Calculated properties

Calculations on the reaction Ru(acac)2(CO)2* + O* → Ru(acac)(CO)2* + CH3C(O)2CHC(CH3)O* on Ru(0001) precovered with 5.0 O per nm² (1.59 nm² cell, acac: acetylacetonate) with optB88-vdW//rev-vdW-DF2 (remark: the same calculation in rev-vdW-DF2 missed its lab check on clean surfaces' barriers; a lower path, on which other bonds change too, may exist; only an estimate, as no saddle converged; the clean surface's cell may differ in width; the clean surface's value is doubtful) yield an energy of the transition state less that on the clean surface, both relative to the gas of 0.99 eV. With rev-vdW-DF2, we obtain for the reaction Rh(C2H4)2(Cp)* → Rh(cyclo[CCHCHCHCH])(C2H4)2* + H* on Rh(211) precovered with 7.9 O per nm² (1.78 nm² cell) (remark: this method missed its lab check on clean surfaces' barriers; the barrier may be too high, as the path starts above the reactants' lowest state; the clean surface was searched harder than the layer; the clean surface's value is doubtful) an energy of the transition state less that on the clean surface, both relative to the gas of 2.51 eV.